Simulation summary

Task: estimate the r²SCAN result for F₁₂Hg₃Na₄Sr (space group Im-3, no. 204).
Answer: mean Bader basin volume (Na) 7.2 Å³, mean Bader basin volume (Sr) 17.3 Å³, mean Bader basin volume (Hg) 20.8 Å³ and mean Bader basin volume (F) 14.5 Å³

Q: What does r²SCAN give for LaNi₃ (space group R-3m, no. 166)?
A: The mean Bader basin volume (La) is 22.4 Å³ and the mean Bader basin volume (Ni) is 15.4 Å³.

Task: estimate the r²SCAN result for AsNbO₄ (space group Pna2₁, no. 33).
Answer: mean Bader basin volume (Nb) 9.2 Å³, mean Bader basin volume (As) 16.2 Å³ and mean Bader basin volume (O) 13.8 Å³

Task: estimate the r²SCAN result for Cr₃V₂ (space group I4/mmm, no. 139).
Answer: mean Bader basin volume (V) 11.6 Å³ and mean Bader basin volume (Cr) 13.5 Å³